Calculated properties

r2SCAN ΔSCF on r2SCAN+rVV10 geometries run on (111) surface of iridium with 25% of its fcc hollows occupied by oxygen in a 2×2 superstructure, surface Ir atom (bonded to 9 Ir, and to O of the adsorbate; 1.2 Å below the adsorbate-free surface's top heavy atom; one of 2 alike) beside reacted CF3COOH (split into C2F3O2 (on Ir) and H (on O)), at a coverage of 0.98/nm² (remark: its lab check passed, but had no case like this; other products may be lower) finished: iridium 4f7/2 electron binding energy below the Fermi level after calibration against a single experimental peak = 60.59 eV, iridium 4f7/2 core-electron binding energy shift (ΔCEBE) from the same level in the substrate = -0.22 eV, initial-state contribution to the substrate-referenced iridium 4f7/2 binding-energy shift = -0.27 eV, Ir 4f7/2 core-level shift from the substrate line (final-state part only) = 0.05 eV